DFT results

## TmNiSb [F-43m]
r2SCAN + SOC results
remark: The undoped crystal's own electrons and holes change the coefficient by 10 μV/K or more up to 10¹⁹ per cm³ at 600 K and up to 10²⁰ at 900 K, and the second set's often at heavier doping and lower temperature too. Those values hang on the gap, and on giving electrons and holes the same relaxation time. In the DFT code and without spin-orbit coupling, HSE06 gives these bands a gap of 0.41 eV
σ/τ at zero doping and T = 300 K: 0.0053 ×10¹⁸ per Ω m s
σ/τ at zero doping and T = 600 K: 0.46 ×10¹⁸ per Ω m s
σ/τ at zero doping and T = 900 K: 2.5 ×10¹⁸ per Ω m s

## LiNbO3-type MgTiO3 [R3c], electrons
r2SCAN + SOC results
900 K Seebeck coefficient when doped to 1e+18 carriers per cubic centimeter: -881 μV K⁻¹
900 K Seebeck coefficient when doped to 1e+19 carriers per cubic centimeter: -682 μV K⁻¹
900 K Seebeck coefficient when doped to 1e+20 carriers per cubic centimeter: -484 μV K⁻¹
900 K Seebeck coefficient when doped to 1e+21 carriers per cubic centimeter: -286 μV K⁻¹

## rhombohedral Sb4Te3 [R-3m], at 300 K
r2SCAN+rVV10 results
remark: metallic, and in good metals electrons carry most of the heat; the lattice part leaves out scattering by electrons, so may be too high
lattice heat conductivity: 1.6 W/m·K
isotopically pure lattice thermal conductivity: 1.6 W/m·K
κL at 100 nm grain size: 1.4 W/m·K
lattice thermal diffusivity αL: 1.3 mm²/s
volumetric specific heat at constant volume: 1.26 MJ/(m³ K)
specific-heat-weighted anharmonic phonon linewidth in percent of frequency: 2.5

## Y2Ti2O5S2 [I4/mmm], at 600 K
r2SCAN results
third-order anharmonic force in classically sampled thermal configurations as a percent of the harmonic force: 22
four-phonon share of heat-carrying phonon scattering in per cent: 11
percentage contribution of tunneling to thermal conductivity: 18

## shandite-type Pd3Tl2S2
PBEsol + SOC results
energy below which phonons contribute half of the electrical resistivity at 77 K: 8.2 meV

## orthorhombic SrBr2·H2O [Pnma]
r2SCAN results
phonon contribution to the Helmholtz free energy (T = 50 K): 121 meV per atom
phonon contribution to the Helmholtz free energy (T = 100 K): 116 meV per atom
phonon contribution to the Helmholtz free energy (T = 200 K): 97 meV per atom
phonon contribution to the Helmholtz free energy (T = 298 K): 70 meV per atom
phonon contribution to the Helmholtz free energy (T = 600 K): -49 meV per atom
phonon contribution to the Helmholtz free energy (T = 1000 K): -256 meV per atom

## α-MgCl2 [R-3m], holes
r2SCAN + SOC results
900 K Seebeck coefficient when doped to 1e+18 carriers per cubic centimeter: 780 μV K⁻¹
900 K Seebeck coefficient when doped to 1e+19 carriers per cubic centimeter: 581 μV K⁻¹
900 K Seebeck coefficient when doped to 1e+20 carriers per cubic centimeter: 385 μV K⁻¹
900 K Seebeck coefficient when doped to 1e+21 carriers per cubic centimeter: 202 μV K⁻¹

## tetragonal SrO2 (strontium oxide) [I4/mmm], electrons as charge carriers
r2SCAN + SOC results
peak τ-scaled power factor σS²/τ at 300 K under the constraint abs(S) ≥ 100 μV K⁻¹: 4.4 ×10¹⁰ W/(m K² s)